Simulation summary

Zr4C2TeSe (space group P-6m2), Ti substituting for Zr (site 1 of 2), 1 in 16
functional: r2SCAN+SOC
density of states N(E) averaged over approximately E_F ± 0.4 eV: 0.252 states/eV per atom

Ta2TiC2Si (space group I4mm), neutral tantalum vacancy (5-fold site), 30 atoms per supercell
functional: PBEsol
density of states N(E) averaged over approximately E_F ± 0.4 eV: 0.412 states/eV per atom

TiNb (space group I4/mmm), (110) surface, 8.2 Å film
functional: r2SCAN
electron work function: 3.4 eV

Au8Al3 (space group R-3c), silicon atom occupying an aluminum lattice site (site 3 of 3), substitution level 1/12
functional: r2SCAN
a: 7.794 angstrom
length of lattice vector c: 42.23 angstrom
mean dopant-site bond length (CN = 10): 2.771 angstrom
relative change in volume per atom: 0.196 %

TiSi2-type RuAl2, beryllium atom occupying an aluminum lattice site, substitution level 1/32
functional: r2SCAN
a: 4.687 angstrom
b-axis length: 7.950 angstrom
length of lattice vector c: 8.785 angstrom
mean dopant-site bond length (CN = 10): 2.588 angstrom
relative change in volume per atom: -0.771 %

TiV2Si6 (space group C222), (001) facet, 12.8 Å thick film
functional: r2SCAN+D3(BJ)-ATM
electron work function: 4.2 eV

Ta4Al2CN (space group P-3m1), phosphorus atom occupying a nitrogen lattice site, substitution level 1/4
functional: r2SCAN
density of states N(E) averaged over approximately E_F ± 0.4 eV: 0.308 states/eV per atom

La2IrAg (space group R-3m)
functional: r2SCAN+SOC
ΔH_f: -0.5 eV per atom

UPS (space group P4/nmm), bromine atom occupying a sulfur lattice site, x_Br = 25%
functional: PBEsol
density of states N(E) averaged over approximately E_F ± 0.4 eV: 1.819 states/eV per atom
degree of spin polarisation around E_F: 69.13 %
total spin moment per cell: 9.076 Bohr magnetons
maximum local spin moment: 1.899 Bohr magnetons

CaZn3Ge2 (space group C2/m), (100) facet, 7.2 Å thick film
functional: r2SCAN+rVV10
electron work function: 3.8 eV

Ge2Bi2S2Te3 (space group R3m)
functional: r2SCAN+rVV10
a: 4.128 angstrom
length of lattice vector c: 51.76 angstrom

Ga2NAs (space group Pmc21)
functional: OFR2
density of states N(E) averaged over approximately E_F ± 0.4 eV: 0.047 states/eV per atom

InAl4As3Sb2 (space group Imm2), (100) facet, 8.4 Å thick film
functional: mTASK
calculated energy gap: 1.7 eV

Nb4TaAlMo2 (space group P4/mmm)
functional: MS1
density of states N(E) averaged over approximately E_F ± 0.4 eV: 0.761 states/eV per atom

Mg3Hf2TaN6 (space group C2/m), (100) facet, 6.6 Å thick film
functional: PBEsol
electron work function: 2.4 eV

Ca2In3 (space group Fdd2), (100) facet, 8.1 Å thick film
functional: HSE06
remark: doubtful: it includes the strain energy of another functional's geometry
γ_surf: 0.7 J/m2